Calculated properties

r2SCAN+U predicts that VZrSr2O6 in P21/c has a rate of change of the band gap with pressure of -12.3 meV/GPa, a calculated hydrostatic deformation potential of the gap (dE_g/dlnV) of 2.12 eV, a fractional change in magnetic moment per fractional change in volume of 0.43 and a modulus of hydrostatic compression of 172 GPa. r2SCAN gives CaAgAlF6 in P-31c a rate of change of the band gap with pressure of -29.6 meV/GPa, a calculated hydrostatic deformation potential of the gap (dE_g/dlnV) of 1.13 eV, a calculated direct-gap volume deformation potential aV of 1.19 eV and a modulus of hydrostatic compression of 38.2 GPa. r2SCAN+rVV10 predicts that SrTeSe2 in Pm has a rate of change of the band gap with pressure of -21.1 meV/GPa, a calculated hydrostatic deformation potential of the gap (dE_g/dlnV) of 0.68 eV, a calculated direct-gap volume deformation potential aV of 0.77 eV and a modulus of hydrostatic compression of 32.1 GPa. r2SCAN predicts that GaPO3Se in P1 has a rate of change of the band gap with pressure of 37.6 meV/GPa, a calculated hydrostatic deformation potential of the gap (dE_g/dlnV) of -1.01 eV, a calculated direct-gap volume deformation potential aV of -2.39 eV and a modulus of hydrostatic compression of 27.0 GPa.